DFT results

monoclinic HfWTi2Si4 (Pm), +0.8% [100] uniaxial strain; AM05; density of states within about 0.2 eV of the Fermi energy: 0.550 states/eV per atom
CuInTe2 (C2/m); rSCAN; density of states within about 0.2 eV of the Fermi energy: 0.628 states/eV per atom; average v_F: 5.616 10⁵ m/s
hexagonal NbWSe2Te2 (P-6m2); LDA; density of states within about 0.2 eV of the Fermi energy: 0.574 states/eV per atom
TiNbN2 (I41/amd); PBEsol; density of states within about 0.2 eV of the Fermi energy: 0.452 states/eV per atom
trigonal MnFeSe2 (P-3m1), -0.8% [0001] uniaxial strain; optB88-vdW (remark: doubtful); density of states within about 0.2 eV of the Fermi energy: 0.422 states/eV per atom; spin polarization P close to the Fermi level: 27.87 %
Ge (R-3m); r2SCAN+rVV10; density of states within about 0.2 eV of the Fermi energy: 0.356 states/eV per atom; average v_F: 7.996 10⁵ m/s
CoNi2Ge6 (I4/mmm), -1% biaxial strain in the (001) plane; PBE; density of states within about 0.2 eV of the Fermi energy: 0.403 states/eV per atom; strain energy: 1.401 meV atom⁻¹; ⟨σ_∥⟩ (tension positive): -1.352 GPa
trigonal TaTiC (P3m1); PBEsol; density of states within about 0.2 eV of the Fermi energy: 0.963 states/eV per atom; average v_F: 2.718 10⁵ m/s; Drude plasma energy ħω_p averaged over directions: 4.368 eV; intraband plasma frequency ω_p (E ∥ ab): 4.343 eV; orientation-averaged ρλ product: 8.018 10⁻¹⁶ Ω m²; ab-plane ρ × λ: 8.055 10⁻¹⁶ Ω m²
Fe3PtNi2 (C2/m), +3% biaxial strain in the (001) plane, other dimensions held; PBE; density of states within about 0.2 eV of the Fermi energy: 0.672 states/eV per atom; spin polarization P close to the Fermi level: -52.12 %; largest local magnetic moment (spin contribution): 2.832 Bohr magnetons; strain energy: 26.72 meV atom⁻¹; ⟨σ_∥⟩ (tension positive): 10.92 GPa
hexagonal ScHfSi (P63/mmc); WC; density of states within about 0.2 eV of the Fermi energy: 1.058 states/eV per atom
monoclinic AuCu3Sn4 (C2/m), -2.25% (001) biaxial strain, out-of-plane dimension fixed; PBEsol; density of states within about 0.2 eV of the Fermi energy: 0.300 states/eV per atom; strain energy: 14.50 meV atom⁻¹
hexagonal germanium telluride (GeTe) (P63/mmc); PBEsol; density of states within about 0.2 eV of the Fermi energy: 0.163 states/eV per atom; average v_F: 6.557 10⁵ m/s; energy relative to the rock-salt phase: 59.17 meV atom⁻¹
cubic Cu2AgSn (Fm-3m); LDA; density of states within about 0.2 eV of the Fermi energy: 0.220 states/eV per atom; average v_F: 11.99 10⁵ m/s
Mn2AsPSe6, sheet, on the lattice of Mn2AsPS6; r2SCAN+rVV10 (remark: doubtful: a control may not isolate what it is meant to, or may not be quite as described); density of states within about 0.2 eV of the Fermi energy: 0.449 states/eV per atom; spin polarization P close to the Fermi level: 34.06 %; largest local magnetic moment (spin contribution): 3.517 Bohr magnetons
tetragonal HfTaN2 (P4/nmm); PBE; density of states within about 0.2 eV of the Fermi energy: 0.360 states/eV per atom
HfTiGe2Si2 (C2), +1.6% uniaxial strain along [001]; PBEsol; density of states within about 0.2 eV of the Fermi energy: 0.354 states/eV per atom
HfTiCu2Ge2 (I4mm), +3.6% biaxial strain in the (110) plane; PBEsol; density of states within about 0.2 eV of the Fermi energy: 0.340 states/eV per atom; ⟨σ_∥⟩ (tension positive): 10.87 GPa
rhombohedral Nb2CO (R-3m); PBE; density of states within about 0.2 eV of the Fermi energy: 0.299 states/eV per atom; average v_F: 7.062 10⁵ m/s
rhombohedral CdFeOS (R3m), -1.5% [0001] uniaxial strain; PBE (remark: doubtful: the average over energy may be far from the value at the Fermi level itself, and can even change the other way); density of states within about 0.2 eV of the Fermi energy: 0.668 states/eV per atom
fluorite-type CoSi2 (Fm-3m), +4.5% shear strain between [001] and [110]; r2SCAN; density of states within about 0.2 eV of the Fermi energy: 0.327 states/eV per atom; average v_F: 7.654 10⁵ m/s; strain energy: 8.243 meV atom⁻¹; shear stress: 4.546 GPa
monoclinic CoNi3Ge2Si2 (Pm), (010) biaxial strain, ε = +1.6%; r2SCAN; density of states within about 0.2 eV of the Fermi energy: 0.297 states/eV per atom
L12 TaIr3 (Pm-3m); WC; density of states within about 0.2 eV of the Fermi energy: 0.378 states/eV per atom; average v_F: 5.897 10⁵ m/s
cubic technetium mononitride (TcN) (Pm-3m), under 1.5 GPa; PBEsol; density of states within about 0.2 eV of the Fermi energy: 0.634 states/eV per atom
9R Li (R-3m); BLYP; density of states within about 0.2 eV of the Fermi energy: 0.491 states/eV per atom; average v_F: 7.653 10⁵ m/s
NaCl-type lanthanum arsenide; LDA (remark: doubtful); density of states within about 0.2 eV of the Fermi energy: 0.099 states/eV per atom
monoclinic Ni3In2Sb2 (C2/m), (001) biaxial strain, ε = -1.5%; r2SCAN; density of states within about 0.2 eV of the Fermi energy: 0.403 states/eV per atom; strain energy: 4.163 meV atom⁻¹; ⟨σ_∥⟩ (tension positive): -2.374 GPa
trigonal Ga3AsSb2 (P3m1); LAK (remark: doubtful); density of states within about 0.2 eV of the Fermi energy: 0.013 states/eV per atom
A15 vanadium-gallium; PBEsol; density of states within about 0.2 eV of the Fermi energy: 1.833 states/eV per atom
rhombohedral Pd2Co3 (R-3m), (001) biaxial strain, ε = -0.8%; LDA; density of states within about 0.2 eV of the Fermi energy: 1.012 states/eV per atom; spin polarization P close to the Fermi level: -67.06 %; largest local magnetic moment (spin contribution): 1.818 Bohr magnetons
rhombohedral Zr5CN4 (R-3m); r2SCAN; density of states within about 0.2 eV of the Fermi energy: 0.325 states/eV per atom
cubic niobium nitride; PBE (remark: doubtful); density of states within about 0.2 eV of the Fermi energy: 0.458 states/eV per atom
orthorhombic Y2Re4SiGeC2 (Amm2), (001) biaxial strain, ε = +2.4%; PBE; density of states within about 0.2 eV of the Fermi energy: 0.524 states/eV per atom; strain energy: 15.95 meV atom⁻¹; ⟨σ_∥⟩ (tension positive): 6.777 GPa